aqueous conversion of [Sr(C2H4NO2)(OH)(H2O)6] (distorted dodecahedral, singlet, ligand bound by 1 carboxyl O) to [Sr(C2H4NO2)(OH)(H2O)4] (capped octahedral, singlet, ligand bound by 1 amine N and 1 carboxyl O), balanced by liquid water; ligand, in any protonation state: glycinate; ωB97M-V/SMD//B3LYP-D4 with no outer waters (remark: not checked against measurements); standard Gibbs free energy change at 25 °C -0.8 kJ/mol